Computed values

* Al(CH3CH(CH3)O)I adsorbed on Al-terminated γ-TiAl(110): rev-vdW-DF2 adsorbate Al–I bond length 2.58 Å
* AlCl2I adsorbed on Al/Sc-terminated Al3Sc(111): rev-vdW-DF2 (remark: some starts fell apart, so it may be short-lived) adsorbate Al–I bond length 2.79 Å